Si, W(Si), charge state -1, 1 unpaired electron, free-carrier scattering neglected, defect concentration 1 × 10²⁰ cm⁻³ | r²SCAN + T-matrix and Boltzmann transport (remark: this method missed its lab check on dopants that give free carriers; leaves out scattering by the defect's spin or reorientation; sensitive to a small gap between the defect's levels) | κph at T = 200 K 71.0 W/(m K) | κph at T = 400 K 45.1 W/(m K) | κph at T = 600 K 33.9 W/(m K)
4H-SiC (space group P6₃mc), Ru(Si), 4H polytype, Si(h) site, q = +1, 1 unpaired electron, no phonon-carrier scattering, defect concentration 1×10²⁰ cm⁻³, directionally averaged | r²SCAN + T-matrix and Boltzmann transport (remark: this method missed its lab check on dopants that give free carriers; the defect's scattering is probably a little low; leaves out scattering by the defect's spin or reorientation; rough, as its electronic state depends on the k-points; sensitive to a small gap between the defect's levels) | κph at T = 200 K 261 W/(m K) | κph at T = 400 K 125 W/(m K) | κph at T = 600 K 86.5 W/(m K)
GaAs, Bᵢ, charge -1, defect conc. 1E20 cm-3, w/o free-carrier scattering | HSE06 (partly with r²SCAN force constants) + T-matrix and Boltzmann transport (remark: the same calculation in r2SCAN missed its lab check on dopants that give free carriers; the defect's scattering is probably a little low; from a small supercell, whose images affect the defect strongly) | κph at T = 200 K 21.7 W/(m K) | κph at T = 400 K 13.7 W/(m K) | κph at T = 600 K 10.4 W/(m K)
rhombohedral ZnInGaO₄ (space group R3m), Ag(Zn), ordered structure, charge state +1, phonon-carrier scattering neglected, defect concentration 1×10²⁰ cm⁻³, directionally averaged | HSE06 (partly with r²SCAN force constants) + T-matrix and Boltzmann transport (remark: the same calculation in r2SCAN missed its lab check on dopants that give free carriers; the defect's scattering is probably a little low; the real, disordered material conducts heat much less well) | κph at T = 200 K 28.6 W/(m K) | κph at T = 400 K 13.5 W/(m K) | κph at T = 600 K 8.99 W/(m K)
wurtzite InN (space group P63mc), Mo on In's site, charge +3, no free-carrier scattering, 1e20 defects/cm³, averaged over directions | PBEsol (partly with r²SCAN force constants) + T-matrix and Boltzmann transport (remark: the same calculation in r2SCAN missed its lab check on dopants that give free carriers; the defect's scattering is probably a little low; the change in the bonds probably reaches beyond the atoms calculated; from a small supercell, whose images affect the defect strongly; the host's gap nearly or wholly closes in this functional) | κph at T = 200 K 72.2 W/(m K) | κph at T = 400 K 39.3 W/(m K) | κph at T = 600 K 27.7 W/(m K)
AlN, Ruᵢ, q = +2, defect density 1×10²⁰ cm⁻³, without phonon-carrier scattering, orientational average | PBEsol (partly with r²SCAN force constants) + T-matrix and Boltzmann transport (remark: the same calculation in r2SCAN missed its lab check on dopants that give free carriers; the defect's scattering is probably a little low) | κph at T = 200 K 142 W/(m K) | κph at T = 400 K 87.3 W/(m K) | κph at T = 600 K 65.6 W/(m K)